| crystal | symmetry | system | theory | m_Mn at the fault-plane nearest site [μB] | magnetic moment of Mn far from the fault [μB] |
|---|---|---|---|---|---|
| Rh | Fm-3m | Mn on Rh's site at the intrinsic stacking fault on (111) | r2SCAN | 3.67 | 3.62 |